crystal; symmetry; system; theory; remark; result
TiIr2; Cmmm; -; DFT (LDA); doubtful: it includes the strain energy of another functional's geometry; ΔH_f -0.77 eV per atom
Al6P5Sb; C2; neutral missing Al atom (v_Al) (site 3 of 3), 36-atom cell, from the pure elements; mBEEF; doubtful: it includes the strain energy of another functional's geometry; formation energy 5.38 eV
Y6GeP2Se3; P-1; neutral missing Se atom (v_Se) (site 2 of 2), 36-atom cell, from the pure elements; DFT-r2SCAN; -; formation energy 4.73 eV
DyCuOSe; P4/nmm; (100) face, 3.8 Å film; DFT-r2SCAN; not the ground state; magnetization M 1.22 μB/atom
CsCuSe; Cmcm; (100) face, 10.9 Å film; DFT-HSE06; -; E_surf 0.23 J m-2
InGeI3; Cmcm; (110) face, 4.1 Å film; DFT-HSE06; doubtful: the cell's symmetry or starting geometry may have kept it from a lower structure; "mean distance to the closest neighbouring atom 2.960 angstrom; shortest interatomic distance d_min 2.856 angstrom"
MgNbZn2; P4/mmm; (110) surface, 6.2 Å film; mBEEF; doubtful; workfunction 4.00 eV
AgBC4N4; P-43m; Br incorporated on the N sublattice (Br_N), 1 in 16; DFT-HSE06; doubtful; calculated largest gap near E_F 2.463 eV
CrRh5; Amm2; -; DFT-PBEsol; -; calculated electronic band gap 0.00 eV
RuCu; -; film with its surfaces parallel to the (11-20) planes, about 8 Å thick, with Ir for the outermost Ru; BEEF-vdW; -; workfunction 4.92 eV
bulk Janus 2H-MoSSe; -; isolated sheet, 1 layer; SCAN; doubtful; electron affinity (EA) 4.59 eV
SrRuNiSi2; I-4m2; (100) face, 6.0 Å film; DFT-r2SCAN; -; workfunction 3.81 eV
UAu2Al2; Cmme; (110) face, 4.3 Å film; DFT-PBEsol; not the ground state; "density of states within about 0.2 eV of the Fermi energy 1.912 states/eV per atom; spin polarization around the Fermi energy 58.17 %"
MgCe2Cu2; P4/mbm; -; DFT-r2SCAN; doubtful; V/N 23.3 A^3/atom
Ti2Nb3N5; C2/m; (001) face, 9.7 Å film; r2SCAN+SOC; -; density of states within about 0.2 eV of the Fermi energy 0.366 states/eV per atom
Zn3Si2GeP6; C2; -; DFT-r2SCAN; -; "S-wave velocity of the polycrystalline material 3.951 km/s; θ_D from elastic constants 487.2 K"
Sc5TiIn6; Immm; (001) face, 13.3 Å film; DFT-PBEsol; -; workfunction 3.85 eV
ordered Ba0.0625Sr0.9375; P4/mmm; neutral missing Sr atom (v_Sr) (site 1 of 7), 32-atom cell; DFT-PBEsol; -; density of states within about 0.4 eV of the Fermi energy 1.408 states/eV per atom
H2HgNCl; Pmma; neutral H interstitial (H_i), 40-atom cell; rVV10; -; greatest distance moved by any host atom 1.839 angstrom
InGa2AlAs4; P-42m; Mg incorporated on the In sublattice (Mg_In), 1 in 4; DFT-HSE06; doubtful: it includes the strain energy of another functional's geometry; ΔE_sub 0.52 eV
Ca2LaIr; Pnma; (001) face, 9.8 Å film; HSE12s; doubtful: it includes the strain energy of another functional's geometry; E_surf 0.77 J m-2
PdAgO2; C2/m; (100) face, 11.5 Å film; WC; -; electron affinity (EA) 3.90 eV
Li2CdSiTe2Se2; C2; -; rev-vdW-DF2; -; V/N 27.0 A^3/atom
LaNiO3; R-3c; V substituting for Ni, 1 in 8; DFT (LDA); -; "spin polarization around the Fermi energy -20.62 %; net magnetic moment of the simulation cell (spin only) 4.188 Bohr magnetons; largest on-site spin moment 0.945 Bohr magnetons"
hcp Ni; P6_3/mmc; (10-11) face, 3.7 Å film; TASK; -; "density of states within about 0.2 eV of the Fermi energy 1.458 states/eV per atom; spin polarization around the Fermi energy -83.67 %; largest on-site spin moment 0.913 Bohr magnetons"
TaNb2VN4; P-6m2; (11-20) face, 5.8 Å film; EV93; -; "spin polarization around the Fermi energy 10.09 %; largest on-site spin moment 0.948 Bohr magnetons"
Pd; Fm-3m; Re on a lattice site (Re_Pd), 12.5% Re; DFT-HSE06; -; "density of states within about 0.4 eV of the Fermi energy 0.738 states/eV per atom; spin polarization around the Fermi energy 13.15 %; largest on-site spin moment 1.826 Bohr magnetons"
Hf2ZrC3; P-3m1; -; TM; -; density of states within about 0.4 eV of the Fermi energy 0.149 states/eV per atom
Au2Sn; I4/mmm; -; SOGGA; -; V/N 19.0 A^3/atom
Rh2In2Sn; P4/mbm; -; DFT-PBEsol; -; "single-crystal elastic constant C33 138.9 GPa; single-crystal elastic constant C44 69.04 GPa; Poisson's ratio from the Hill-averaged bulk and shear moduli 0.369; longitudinal wave velocity of the polycrystalline aggregate 4.284 km/s; S-wave velocity of the polycrystalline material 1.951 km/s; θ_D from elastic constants 248.5 K"
K2TiF5; Immm; (100) surface, 4.0 Å film; DFT-PBEsol; -; VBM depth below vacuum 1.57 eV
AuAg4In; Cmmm; (100) face, 6.1 Å film; DFT-r2SCAN; -; E_surf 0.94 J m-2